Calculated properties

TlCu2Te2 [I4/mmm] / the Boltzmann equation for a metal (on r²SCAN's electron-phonon coupling, with PBEsol's spin-orbit correction) / mean free path of electrons at 300 K in r2SCAN, with any correction for spin-orbit coupling 6.6 nm / phonon-limited resistivity at 300 K 44.39 μΩ cm / resistivity at 300 K of a square wire 8 nm wide in r2SCAN, with any correction for spin-orbit coupling 46.9 μΩ cm / Drude lifetime of the electrons at 300 K in r2SCAN, with any correction for spin-orbit coupling 10.5 fs / ratio of the highest to the lowest resistivity by direction in r2SCAN, with any correction for spin-orbit coupling 4.40 / phonon-limited resistivity at 300 K along the best direction in r2SCAN, with any correction for spin-orbit coupling 32.96 μΩ cm
Mo3Os2C [P4132] / r²SCAN / formation energy 0.0 eV per atom
Ba5Pa3O12 [P-62m] / r²SCAN / formation energy -3.5 eV per atom
Ho3GaTe2 [C2/m] / r²SCAN+rVV10 / formation energy -1.3 eV per atom